hexagonal ordered Hf0.25Zr0.5Ti0.25N (P-6m2) was studied in HSE06, where its near-Fermi-level density of states (DOS, window half-width ≈ 0.2 eV) equals 0.242 states/eV per atom.

Within PBEsol, a neutral In vacancy in In2GaAl4P7 (Imm2) (28-atom cell) (remark: doubtful) is found to have a net spin magnetisation per cell of 0.993 Bohr magnetons.

Within PBEsol, BaCoSi (P4/nmm) is found to have a bulk modulus B0 of 29 GPa.

Within PBEsol+SOC, the (010) surface of orthorhombic TbSeO3Cl (Pnma) (3.5 Å film) is found to have a magnetic moment of 0.99 Bohr magnetons per atom.

The (0001) surface of hexagonal Ca3Sn (P6_3/mmc) (11.1 Å film) was studied in r2SCAN, where its surface formation energy equals 0.72 J/m2.

A neutral bromine vacancy defect (v_{Br}) (5-fold site) in orthorhombic Na2SnBr4 (Cmmm) (28-atom cell, from the pure elements) was studied in SevenNet-l3i5 (machine-learned potential), where its ΔEf equals 2.08 eV.

The (0001) surface of rhombohedral Fe2Co2Ge (R-3m) (12.4 Å film) was studied in r2SCAN, where its work function equals 4.03 eV.

The (100) surface of Pd8Au (I4/mmm) (16.5 Å film) was studied in HSE06 (remark: doubtful: it includes the strain energy of another functional's geometry), where its surface formation energy equals 1.55 J/m2.

Within HSE06, the (010) surface of monoclinic WSi3C4 (Cm) (7.7 Å film) is found to have a computed Eg of 0.00 eV.

Within MACE-MPA-0 (machine-learned potential), the (100) surface of YNiSiN (P4/nmm) (5.4 Å film) is found to have a surface formation energy of 1.65 J/m2.

Within N12, Bi substituting for Mo (site 1 of 3) in WMo3SSe7 (P3m1) (1 in 12) (remark: doubtful: it includes the strain energy of another functional's geometry) is found to have a substitutional energy of 5.82 eV.

Within PBEsol, a neutral titanium vacancy defect (v_{Ti}) in tetragonal Ti2TaSn (P4_2/mmc) (32-atom cell, from the pure elements) is found to have a ΔEf of 1.93 eV.